Within r2SCAN, Sc4CuAuZnAl in P3m1 (3 + 3 superlattice) is found to have a theoretical density of 5.924 g cm⁻³, a mean nearest-neighbour distance of 2.832 Å, a lattice parameter a of 4.724 Å, a lattice parameter c of 23.18 Å, an average distance from Cu to its 14 nearest neighbors of 3.068 Å and an average distance from Au to its 14 nearest neighbors of 3.111 Å. trigonal yttrium indium nitride YInN in P3m1 (2 + 2 superlattice) was studied in r2SCAN, where its theoretical density equals 6.565 g cm⁻³, its mean nearest-neighbour distance equals 2.395 Å, its lattice parameter a equals 3.449 Å, its lattice parameter c equals 10.69 Å, its average distance from In to its 3 nearest neighbors equals 2.406 Å and its average distance from Y to its 3 nearest neighbors equals 2.391 Å.